| Formula | Space group | Case | Theory | Remark | Result | experimental value |
|---|---|---|---|---|---|---|
| Ba3Sc4O9 | R-3 | - | r2SCAN+rVV10 | - | atomic volume 14.3 Å^3/atom | - |
| Sr5MgS6 | C2/m | -1.2% uniaxial strain along [010] | HSE06+BSE | - | refractive index n at 589 nm with electron-hole interaction 2.376 | - |
| MoWGe4 | Cmmm | - | HSE06 | - | lowest optical phonon frequency at Γ (imaginary shown as negative) 136.0 cm⁻¹ | - |
| monoclinic HgAl2PbBr4 | C2/m | - | r2SCAN+SOC | - | formation enthalpy -0.61 eV atom⁻¹ | - |
| IrRhZnGa | F-43m | - | HSE06 | - | atomic volume 13.5 Å^3/atom | - |
| rhombohedral Zn2SSe | R3m | - | Stillinger-Weber (force field) | - | atomic volume 21.4 Å^3/atom | - |
| Mn6GaSn2Si3 | Cmmm | at 8 GPa | PBEsol | - | lowest optical phonon frequency at Γ (imaginary shown as negative) 55.71 cm⁻¹ | - |
| tetragonal Ba3CaS4 | P4/mmm | - | PBEsol | - | lowest optical phonon frequency at Γ (imaginary shown as negative) 43.98 cm⁻¹; average electronic part of the relative permittivity 5.055; zero-frequency electronic refractive index (directional average) 2.248; optical anisotropy Δn (n_e − n_o) 0.004 | - |
| Ga2Si2O7 | C2/m | - | HSE06 | - | theoretical energy gap 5.73 eV | - |
| tetragonal BeInAlSe4 | I-4 | - | r2SCAN | - | formation enthalpy -0.88 eV atom⁻¹ | - |
| LaIn2BiTe4 | P2/m | +2.4% biaxial strain in the (001) plane | LDA | - | theoretical energy gap 0.00 eV | - |
| trigonal Ge3Si5C8 | P3m1 | - | PBEsol | - | harmonic mean of the directional hole effective masses 0.586 m₀; Voigt–Reuss–Hill shear modulus 171.8 GPa; E_Hill 404.1 GPa; single-crystal elastic constant C11 457.9 GPa; single-crystal elastic constant C12 108.7 GPa | - |
| Pb2AlNbO6 | P4/mmm | - | r2SCAN | - | formation enthalpy -2.40 eV atom⁻¹ | - |
| Rb2TeSOF4 | Cm | - | WC | doubtful: it includes the strain energy of another functional's geometry | formation enthalpy -1.87 eV atom⁻¹ | - |
| orthorhombic Rb3K3Hg3Te2Se | Imm2 | - | r2SCAN | - | lowest optical phonon frequency at Γ (imaginary shown as negative) 16.17 cm⁻¹; average electronic part of the relative permittivity 5.667; zero-frequency electronic refractive index (directional average) 2.381 | - |
| tetragonal AgZr3 | I4/mmm | - | r2SCAN | - | lowest optical phonon frequency at Γ (imaginary shown as negative) 69.49 cm⁻¹ | - |
| SiSn | P-6m2 | - | PET-OMat-S (machine-learned potential) | - | atomic volume 27.9 Å^3/atom | - |
| hexagonal BiTeF | P6_3mc | - | r2SCAN | - | theoretical E_g^dir 1.718 eV | - |
| ZrCu2Ge | Fm-3m | - | WC | - | lowest optical phonon frequency at Γ (imaginary shown as negative) 151.3 cm⁻¹ | - |
| trigonal CoAu2AgIn | P3m1 | - | HSE06 | - | lowest optical phonon frequency at Γ (imaginary shown as negative) 53.94 cm⁻¹ | - |
| cubic Pb3P4 | P-43m | - | PET-OMat-S (machine-learned potential) | - | Voigt–Reuss–Hill shear modulus 19.34 GPa; E_Hill 47.95 GPa; single-crystal elastic constant C11 54.35 GPa; single-crystal elastic constant C12 18.81 GPa; single-crystal elastic constant C44 20.47 GPa; Hill-averaged Poisson ratio 0.239 | - |
| tetragonal In2GaP2As | I-4m2 | +3% biaxial strain in the (001) plane | LDA | - | strain-induced change in total energy 12.46 meV per atom; average in-plane stress (σ_xx + σ_yy)/2 (tensile > 0) 2.659 GPa | - |
| CaF2-type platinum dialuminide | - | - | rev-vdW-DF2 | - | mean density of states in a window of roughly ±0.2 eV centred on E_F 0.402 states/eV per atom; average electron speed at the Fermi level 9.799 10⁵ m/s | - |
| orthorhombic MnNi | Pmmn | - | HSE06 | - | theoretical energy gap 0.00 eV | MnNi (L1_0, P4/mmm): band gap 0 eV (a metal, no gap) |